Compound, Symmetry, System, Method, Remark, Result
ScInAlN3, P3m1, +0.5% biaxial strain in the (0001) plane, DFT (PBEsol), -, lowest q = 0 optical phonon frequency ν_opt (minus sign if imaginary) 131.0 cm-1; average electronic part of the relative permittivity 8.259; long-wavelength refractive index n∞ averaged over polarisation directions 2.874; Δn (ne − no) -0.014
antifluorite magnesium plumbide, -, -, DFT (PBEsol), -, lowest q = 0 optical phonon frequency ν_opt (minus sign if imaginary) 173.3 cm-1
tetragonal cadmium germanium arsenide (CdGeAs2), I-42d, on the lattice of CdSiAs2, SevenNet-l3i5+D3(BJ) (machine-learned potential), -, lowest q = 0 optical phonon frequency ν_opt (minus sign if imaginary) 25.53 cm-1
tetragonal BaHfSb2S2, P4mm, -, PET-MAD-S 1.6 (machine-learned potential), -, lowest q = 0 optical phonon frequency ν_opt (minus sign if imaginary) -112.2 cm-1
tetragonal PtHg2, P4/mmm, +3% uniaxial strain along [110], PET-MAD-S 1.6 (machine-learned potential), -, lowest q = 0 optical phonon frequency ν_opt (minus sign if imaginary) 50.32 cm-1
monoclinic BiTaBr8, P2/m, -, r²SCAN+D3(BJ)-ATM, -, lowest q = 0 optical phonon frequency ν_opt (minus sign if imaginary) -25.36 cm-1
TiSiO4, I-4, -, optB88-vdW, doubtful: it relaxed to a cell whose proportions differ from the given one's by over 8%, lowest q = 0 optical phonon frequency ν_opt (minus sign if imaginary) 107.4 cm-1
Ta5TiC6, C2/m, -, SevenNet-0 (machine-learned potential), -, lowest q = 0 optical phonon frequency ν_opt (minus sign if imaginary) 74.35 cm-1
monoclinic HfTi2VSi8, Pm, -, PET-OMAD-S (machine-learned potential), -, lowest q = 0 optical phonon frequency ν_opt (minus sign if imaginary) 132.1 cm-1
rhombohedral ZnCdGaSc3O8, R3m, -, MACE-MPA-0 (machine-learned potential), -, lowest q = 0 optical phonon frequency ν_opt (minus sign if imaginary) 98.48 cm-1
CdZn2HgSe2Te2, Cmm2, -, SevenNet-0+D3(BJ) (machine-learned potential), -, lowest q = 0 optical phonon frequency ν_opt (minus sign if imaginary) 28.77 cm-1
rhombohedral ordered Cs2Hf0.5Ti0.5Cl6, R-3m, -, PET-OMat-S (machine-learned potential), -, lowest q = 0 optical phonon frequency ν_opt (minus sign if imaginary) 19.83 cm-1